Task: estimate the LAK with a full core hole on r²SCAN geometries result for an O atom (of a hydroxyl; neighbours Zn at 2.03 Å (which has 4 O), Zn at 2.11 Å (5 O), In at 2.18 Å (6 O); H at 0.983 Å; 0.98 Å from the defect) at interstitial H (charge +1; as a hydroxyl; nearest metals In at 2.5 Å, Zn at 2.5 Å, Zn at 2.5 Å, Ga at 2.9 Å and In at 3.2 Å) in amorphous In-Ga-Zn-O (In:Ga:Zn = 1:1:2) (1 eV broadening, energy scale calibrated to ZnO's measured peak) (remark: such values missed their lab check; a learned potential made the glass).
Answer: onset of the O K-edge absorption (where the cross-section reaches 0.25 Mb) 533.84 eV, centroid of the O K-edge absorption (over 528 to 548 eV) 539.15 eV and peak energy of the O K-edge absorption (the only peak) 536.0 eV

Q: What does r²SCAN give for an O atom (bonded to 1 Ga and 3 Zn; 1.53 Å from the defect) at interstitial H (charge +1; as a hydroxyl; nearest metals Ga at 2.2 Å, Zn at 2.3 Å, Zn at 2.3 Å, Zn at 2.7 Å and Zn at 2.8 Å) in amorphous In-Ga-Zn-O (In:Ga:Zn = 1:3:6) (remark: such values missed their lab check; a learned potential made the glass; includes a lasting rearrangement of the glass)?
A: The quadrupole coupling C_Q of ¹⁷O is 3.31 MHz and the field-gradient asymmetry η is 0.57.

Task: estimate the LDA on r²SCAN+rVV10 geometries result for a wurtzite-phase Ga0.67Sc0.33N(0001) layer between two palladium (111) contacts held at the same potential (8 cation planes thick, ordered alloy with zigzag chains of the rarer cation, fcc Pd strained to fit the film, abrupt single-domain model) (remark: the same calculation in HSE06 missed its lab check).
Answer: electron barrier (interface that the polarization points away from) 2.02 eV, electron barrier (interface that the polarization points toward) 1.86 eV, hole barrier (interface that the polarization points away from) 1.07 eV and hole barrier (interface that the polarization points toward) 1.22 eV

Q: What does HISS give for Al-site Ga near the a-Al2O3/a-InGaZnO4 interface (4.9 Å into the amorphous Al2O3 from interface 2, at a site bonded to 5 O) (remark: one site in one model; shallow levels aren't counted)?
A: The stable charge across the gap of amorphous InGaZnO4 is 0.00 e.